Simulation summary

compound & symmetry & system & method & remark & result \\
\hline
dissociation of adsorbed Mo(CH3NCH2) into adsorbed Mo and adsorbed CH3NCH2 on Si-terminated Mo3Si(110) precovered with 17.7 Si atoms/nm² & - & surface cell area 1.35 nm² & harmonic transition-state theory on r2SCAN+rVV10//rev-vdW-DF2 & the same calculation in rev-vdW-DF2 missed its lab check on clean surfaces' barriers; the surface itself rearranges; an adsorbed state may be short-lived; the barrier may be too high, as the path starts above the reactants' lowest state; the search may have missed a lower arrangement of the layer; only an estimate, as no saddle converged & log10 of the backward rate constant in s⁻¹ (300 °C, per site at unit coverages) -2.4 \\
the gas-phase ion-pair formation e⁻ + V(NtBu)F3 → V(NtBu)F2⁺ + F⁻ + e⁻ & - & - & r2SCAN-D4//ωB97X-D3(BJ) & not checked against measurements & thermochemical threshold energy at 0 K 10.47 eV \\
wurtzite GaN & P63mc & Na on Ga's site, charge -1, Cs but nearly C3v symmetry, local vibrational mode: the 8th highest of 8, mostly of atoms other than the defect's Na, in a phonon gap & r2SCAN & - & share of the mode's kinetic energy (on an N 2.22 Å from the defect's Na) 0.72; share of the mode's kinetic energy (on the defect's Na) 0.09; share of the mode's kinetic energy (on an N 2.19 Å from the defect's Na, the higher in share of 2 such) 0.03; share of the mode's kinetic energy (on an N 2.19 Å from the defect's Na, the lower in share of 2 such) 0.02 \\
Br loss from TaBr5* to give TaBr4* and Br* on the Al-terminated (110) facet of Al3Ta already carrying 17.2 Al adatoms per nm² & - & surface cell area 1.4 nm² & RPBE//rev-vdW-DF2 & the saddle has no imaginary mode on a rigid slab; the reactant is unbound in this method, so this means little & activation barrier from the adsorbed reactant 0.29 eV \\
unpassivated clean AlN(10-10) surface & - & reaction GeH4(g) → GeH3* + H* (dissociative adsorption; GeH3 goes to the N atom and H to the Al atom) at two bonded surface atoms (bare Al and bare N), 1.23 nm² surface cell & transition-state theory on RPBE//r2SCAN+rVV10 & r2SCAN+rVV10 missed its lab check on barriers & log10 of the rate of crossing the barrier in s⁻¹ (from the gas at 1 Torr, per free site, 1100 °C) 1.3; log10 of the rate of crossing the barrier in s⁻¹ (from the gas at 1 Torr, per free site, 1350 °C) 1.6; log10 of the rate of crossing the barrier in s⁻¹ (from the gas at 1 Torr, per free site, 1600 °C) 1.9 \\
Langmuir–Hinshelwood step acac(a) + HCOOH(a) → Hacac(a) + HCOO(a) over Pt(111) & - & Hacac: acetylacetone (enol), acac: acetylacetonate & rev-vdW-DF2 & not checked against measurements & reaction energy (each species adsorbed separately) -0.40 eV \\
β-Ga2O3 & C2/m & N on O's site next to Sn on Ga's site, in its lowest form at each charge & HSE06 & the pair may not be bound; not checked against measurements & relaxation volume (charge +2, Fermi level at the valence band top) 9.9 Å³; relaxation volume (charge +2, Fermi level at the conduction band bottom) 24.7 Å³; slope of the formation energy with tensile biaxial strain in the (001) plane (charge +2, Fermi level at the valence band top) -313 meV/%; slope of the formation energy with tensile strain under uniaxial stress along [100] (charge +2, Fermi level at the valence band top) -130 meV/% \\
monoclinic ZrO2 & P2_1/c & complex formed by N at the O position and F at an interstitial site, charge -1, spin 1/2, on the O site with 3 Zr at a mean 2.09 Å, about C1 symmetry, nucleus: Zr with 6 O at 2.07 to 2.35 Å, 1 N at 2.13 Å and 1 F at 2.54 Å, 2.13 Å from the atom with the most spin & DD-PBE0 on HSE06 geometries & this charge is never the stable one; the isotropic part lacks core polarization & axial ⁹¹Zr hyperfine coupling b (A∥ = a + 2b) -2.03 MHz \\